Computed values

crystal	space group	case	functional	energy relative to the unstrained structure [meV per atom]	average in-plane stress (tensile positive) [GPa]
AlB5N6	Cm	-3.6% biaxial strain in the (100) plane	PET-MAD-S 1.6 (machine-learned potential)	43.81	-31.14